Sc3Hf4Zr (Pmm2) by DFT (r2SCAN) => unscreened plasma energy of free electrons 3.05 eV, least unscreened plasma energy over polarisations 2.41 eV, lowest plasmon 7.13 eV, sunlight absorbed by an opaque piece 45 %, daylight through a 10 nm film 21 %, width of hyperbolic range 0.00 eV
RhPt3Bi4 (P2/m) by DFT (r2SCAN) => unscreened plasma energy of free electrons 6.18 eV, least unscreened plasma energy over polarisations 5.67 eV, lowest plasmon 13.57 eV, plasmonic quality −ε1/ε2 at 633 nm 0.76, sunlight absorbed by an opaque piece 30 %, daylight through a 10 nm film 24 %